Computed values

C₂₀H₁₂N₄NiS₈ (P-1), under an applied pressure of 4 GPa | r²SCAN+D3(BJ) | net spin moment: 0.02 Bohr magnetons per atom
Fe₆SiC₂F₆ (P-31m), at the lattice parameters of Ti₆SiC₂F₆ | HSE06 | net spin moment: 1.33 Bohr magnetons per atom
CuCo₅ (Cmmm) | mBEEF | net spin moment: 1.48 Bohr magnetons per atom
SrMnSb2 (P4/nmm), +0.75% biaxial strain in the (001) plane | LDA | net spin moment: 0.00 Bohr magnetons per atom
MnFe₃Te₄ (P-42m) | r2SCAN | net spin moment: 0.02 Bohr magnetons per atom
Co3Sn2Sb (P4/mmm) | PBEsol+SOC | net spin moment: 0.29 Bohr magnetons per atom
Mn4HgO5 (I4/m), on the lattice of Cd4HgO5 | PBEsol | net spin moment: 1.86 Bohr magnetons per atom
K₂CrSe₂ (Ibam) | HSE06 (remark: not the ground state; doubtful: it relaxed to a cell whose proportions differ from the given one's by over 8%) | net spin moment: 0.80 Bohr magnetons per atom
FeRhNi₄ (Amm2), (001)-plane biaxial strain: +2%, cell clamped out of plane | r2SCAN | net spin moment: 1.13 Bohr magnetons per atom
MoPO5 (C2/c), at 4 GPa | HSE06 | net spin moment: 0.14 Bohr magnetons per atom
Co₂AgAl₄ (R-3m), antiferromagnetic order between adjacent (11-20) planes | WC | net spin moment: 0.00 Bohr magnetons per atom
FeGaO4 (P21/c), on the lattice of RuGaO4 | rMS-RPBEl | net spin moment: 0.50 Bohr magnetons per atom
Fe₂AgS₄ (Fd-3m) | PBEsol (remark: not the ground state) | net spin moment: 0.34 Bohr magnetons per atom
Mo₃Co₄Sn₂ (P-3m1), under +1.12% shear between [1-100] and [0001] | HSE06 | net spin moment: 0.85 Bohr magnetons per atom
LiLa2OsO6 (P21/c) | PBEsol+SOC | net spin moment: 0.27 Bohr magnetons per atom
Ni7Li3 (C2/m) | PBEsol | net spin moment: 0.29 Bohr magnetons per atom
L12 Fe₃Pt (Pm-3m) | LDA | net spin moment: 2.01 Bohr magnetons per atom; vs experimental value: saturation moment per atom 2.2 μB (Cu3Au (L1_2) type, ordered, extrapolated to 0 K, magnetization)
Ba₂CoPtN (P4/mmm), under an applied pressure of 4 GPa | r²SCAN+rVV10 | net spin moment: 0.00 Bohr magnetons per atom
Co₅Ga₃ (Cmmm) | rMS-RPBEl | net spin moment: 0.69 Bohr magnetons per atom
Bi₂RuAlO₆ (R-3), biaxially strained by +1.5% in the (0001) plane | HSEsol | net spin moment: 0.10 Bohr magnetons per atom
MnIr₄CuAl₂ (P4/mmm) | r2SCAN (remark: doubtful) | net spin moment: 0.00 Bohr magnetons per atom
FeNiPt₆ (I4/mmm) | PBEsol | net spin moment: 0.72 Bohr magnetons per atom
Co3AgAl4 (Im-3m) | r2SCAN | net spin moment: 0.32 Bohr magnetons per atom
Ba₂RuFeO₆ (Fm-3m), uniaxial strain ∥ [111]: +1.5%, transverse dimensions constant | PBEsol | net spin moment: 0.67 Bohr magnetons per atom